| compound | symmetry | system | theory | remark | effective mass of electrons [m0] |
|---|---|---|---|---|---|
| SrZn2F6 | No. 12 | - | PBEsol | - | 0.54 |
| Ag2In2STe3 | C2 | at 6 GPa | PBEsol | - | 0.16 |
| AlGaS2Te | No. 25 | - | HSE06 | doubtful | 0.49 |
| Sr2NaAuO4 | No. 123 | - | PBEsol | - | 0.65 |
| ordered Cs0.75Rb0.25F | No. 229 | - | PBEsol | - | 0.41 |
| AgCd2GaS4 | No. 31 | uniaxial strain ∥ [001]: -3.6% | GLLB-SC | - | 0.18 |
| BaAgBiS3 | No. 11 | - | MVS | - | 0.43 |
| Ga2AlP3 | No. 8 | external pressure of 1 GPa | PBEsol+D3 | doubtful | 0.28 |
| C6H6N2O2Te | No. 2 | - | r²SCAN+D3(BJ) | - | 2.13 |
| BaSeCl | Immm | - | PBEsol | - | 0.33 |
| Mg3Al3Si2TaO14 | No. 150 | - | r²SCAN-L | doubtful | 3.71 |
| CuInGa4Se8 | No. 111 | - | PBEsol | - | 0.08 |
| Ba3SrSi2O8 | No. 38 | - | PBEsol | - | 0.52 |
| C4H5BrN2O | No. 2 | external pressure of 2 GPa | rVV10 | doubtful | 2.75 |
| C3H12AlN | R3m | - | mBJ | - | 1.45 |
| alpha-CF4 | No. 15 | external pressure of 1 GPa | LDA | - | 1.38 |
| C7H16F3NO3S | P-1 | at 1 GPa | r²SCAN+rVV10 | doubtful: the cell isn't fully relaxed | 1.10 |
| Ca2PbCl6 | No. 162 | - | r²SCAN+D3(BJ) | - | 2.24 |
| CdAl4P4Te | No. 160 | - | r2SCAN | - | 0.35 |
| CsRb2CoO4 | No. 119 | - | SCAN+rVV10 | doubtful | 2.70 |
| MgI2 | - | two-dimensional crystal | r2SCAN | - | 0.40 |
| AuBr3 | P21/c | - | HSE06+D3(BJ) | - | 1.11 |
| CsKH2Cl4 | No. 97 | - | SCAN | - | 0.44 |
| In4GaBN6 | No. 143 | - | LAK | - | 0.11 |